First-principles data

Crystal  Symmetry  Case  Functional  Remark  Result
RuPt5  P4/mmm  (110) surface, 3.9 Å film  HSEsol  doubtful  electronic DOS in a window of about ±0.2 eV centered on the Fermi energy 0.689 states/eV per atom
Co4Pt  I4/m  -  PBEsol+SOC  -  electronic DOS in a window of about ±0.2 eV centered on the Fermi energy 1.117 states/eV per atom; maximum site-projected spin moment 1.654 Bohr magnetons; highest atom-resolved orbital moment m_L in absolute value 0.073 Bohr magnetons
L12 Pt3Ag  -  Si substituting for Ag, sublattice concentration 1/8  DFT (PBEsol)  -  energy of substitution -1.42 eV
ordered KTa0.5Nb0.5O3  Cm  Hf substituting for Ta, sublattice concentration 1/4  r²SCAN+D3(BJ)-ATM  -  energy of substitution 0.93 eV
In3AlAs4  Pm  Zn substituting for Al (site 1 of 2), 1 in 4  DFT-LDA  doubtful: it includes the strain energy of another functional's geometry  energy of substitution 1.00 eV
CaSbO4  P-1  F substituting for O (site 2 of 4), sublattice concentration 1/16  DFT (PBEsol)  -  total spin magnetic moment of the cell 1 Bohr magnetons; maximum site-projected spin moment 0.169 Bohr magnetons
MoRh3Zn2  P4/mmm  (110)-oriented surface, 8.0 Å thick layer  BEEF-vdW  -  calculated band gap 0.00 eV
Mg3TaIr4  P4/mmm  neutral Ta vacancy, 32-atom cell  DFT (PBEsol)  -  electronic DOS in a window of about ±0.4 eV centered on the Fermi energy 0.464 states/eV per atom
Y3MnAl3Ge2  P-62m  (10-10)-oriented surface, 11.9 Å thick layer  HSE06 hybrid DFT  not the ground state; doubtful: it includes the strain energy of another functional's geometry  surface energy γ 1.25 J m-2
YAgAl2  C2/m  -  N12  -  electronic DOS in a window of about ±0.4 eV centered on the Fermi energy 0.517 states/eV per atom
Zn6Sb3AsO12  Pc  -  r2SCAN meta-GGA  -  B_0 29 GPa
HfZrBiSb  P-3m1  -  DFT (PBEsol)  -  electronic DOS in a window of about ±0.4 eV centered on the Fermi energy 0.384 states/eV per atom
BaSrZnSeO6  F-43m  -  BEEF-vdW  -  E_form -1.79 eV per atom
hexagonal VB2  -  Hf substituting for vanadium, sublattice concentration 1/8  BEEF-vdW  -  electronic DOS in a window of about ±0.4 eV centered on the Fermi energy 0.421 states/eV per atom
Ba3MgY3Se8  R-3m  neutral Mg-on-Se antisite (6-fold site), 30-atom cell, from the pure elements  r2SCAN meta-GGA  -  E_form 6.90 eV
Li2MnBr5  Cm  Co substituting for Mn, 1 in 4  HSE06 hybrid DFT  -  energy of substitution 1.39 eV
Ca3Mg2Ga  Cmmm  (100)-oriented surface, 8.0 Å thick layer  HSE06 hybrid DFT  doubtful: it includes the strain energy of another functional's geometry  surface energy γ 0.64 J m-2
HgZn2SSe2  Pm  Ga substituting for Zn (site 2 of 4), 1 in 8  PBEsol+D3(BJ)  doubtful: it includes the strain energy of another functional's geometry  energy of substitution 0.94 eV
Ca3Mg2Ag  P4/mmm  (110)-oriented surface, 5.2 Å thick layer  DFT-LDA  doubtful  WF 2.05 eV
alpha-Ga2O3  R-3c  Au substituting for Ga, 25% Au doping  DFT (PBEsol)  -  total spin magnetic moment of the cell 2 Bohr magnetons; maximum site-projected spin moment 0.840 Bohr magnetons
Co4InSe8  I-4m2  S substituting for Se (3-fold site), sublattice concentration 1/16  HSE06 hybrid DFT  -  energy of substitution -0.02 eV
Hf4TiC2N3  Immm  (001)-oriented surface, 7.9 Å thick layer  r²SCAN+SOC  doubtful: it includes the strain energy of another functional's geometry  surface energy γ 4.12 J m-2
W5MoN6  P3m1  -  r²SCAN+SOC  -  electronic DOS in a window of about ±0.4 eV centered on the Fermi energy 0.635 states/eV per atom
Nb4VRu  P4/mmm  (110)-oriented surface, 11.2 Å thick layer  HSE06 hybrid DFT  -  WF 4.37 eV